LDA predicts that In$_{5}$Pd [P4/mmm, tetragonal] (+1.5% uniaxial strain along [110], other dimensions held) has a mean density of states in a window of roughly ±0.2 eV centred on E$_{F}$ of 0.368 states/eV per atom, a total energy per atom referenced to zero strain of 1.275 meV per atom and a uniaxial stress (+ tensile, − compressive) of 1.160 GPa.

SCAN gives Al$_{3}$B$_{2}$Sb$_{5}$ [I$\bar{4}$m2, tetragonal] a hole effective mass m$_{h}$* harmonically averaged over directions of 0.181 mₑ.

PET-OMat-S (machine-learned potential) predicts that Zn$_{2}$N [P4$_{2}$/mnm, tetragonal] has a ΔE$_{f}$ of 0.32 eV per atom.

r2SCAN predicts that AuNi$_{3}$ [I4/mmm, tetragonal] (remark: doubtful) has a volume of 12.3 Å³ per atom.

r2SCAN predicts that Mg2Be2ZnTe5 [R3m] (at 0.5 GPa) has a ΔV/V$_{0}$ of -0.827 %.

LDA gives Al$_{4}$NiCo$_{3}$ [P3m1, trigonal] a magnetization M of 0.45 μB/atom.

r²SCAN+rVV10 gives GaBr$_{2}$ [C2/m, monoclinic] (at 6 GPa) (remark: doubtful) a hole effective mass m$_{h}$* harmonically averaged over directions of 0.646 mₑ.

PBEsol gives BeK$_{4}$AsP [R3m, rhombohedral] (remark: doubtful) a hole effective mass m$_{h}$* harmonically averaged over directions of 2.429 mₑ.

HSE06 gives SnGe$_{2}$C$_{3}$Si$_{2}$ [P1, triclinic] (-1.2% biaxial strain in the (001) plane) a volume of 14.0 Å³ per atom.

r2SCAN predicts that Al$_{2}$CuAg$_{2}$ [I4mm, tetragonal] has a mean density of states in a window of roughly ±0.2 eV centred on E$_{F}$ of 0.290 states/eV per atom.

BLYP predicts that MgNaSbCl$_{6}$ [P312, trigonal] (remark: doubtful) has a hole effective mass m$_{h}$* harmonically averaged over directions of 2.781 mₑ.

r2SCAN predicts that TiW2Al5 [P4/mmm] (+0.5% uniaxial strain along [110]) has a lattice parameter a of 3.879 angstrom, a lattice constant c of 8.074 angstrom, a mass per unit volume of 7.523 g/cm³, a ⟨d$_{NN}$⟩ of 2.737 angstrom, a distance from titanium to the closest atom in its first coordination shell of 2.737 angstrom and a longest center-to-vertex distance in the Ti coordination polyhedron of 2.802 angstrom.